{"formula": "ordered Hf0.5Ti0.5V5", "sg": "#12", "xc": "HISS", "density of states within about 0.4 eV of the Fermi energy [states/eV per atom]": 0.913}